Simulation summary

## wurtzite AlN (space group P63mc), Mo on Al's site, charge +1, spin 1, about C3v symmetry, nucleus: N with 4 Al at 1.87 to 1.90 Å, 4.27 Å from the atom with the most spin, mean of 6 alike
DD-PBE0 on HSE06 geometries results
isotropic ¹⁴N hyperfine coupling a: 0.38 MHz
axial ¹⁴N hyperfine coupling b (A∥ = a + 2b): 0.10 MHz
quadrupole coupling eQVzz/h of ¹⁴N: -0.07 MHz
net spin on the atom (in its Voronoi cell): 0.002 electrons